First-principles data

Formula; Case; Method; Remark; Average effective coordination number (ECN) of silicon atoms; Mean Si–ligand bond length [Å]; avg. Si partial charge (Bader) [e]; Average change in bond vectors far from the dopants [Å]
slab model of the monoclinic ZrO2 (111) surface (P21/c, free-standing, 6 cation layers); clean, 1 Si-for-Zr substitution per surface cell of 49 Å², dopants in the middle layers; r2SCAN+rVV10; not checked against measurements; 4.0; 1.662; 3.19; 0.06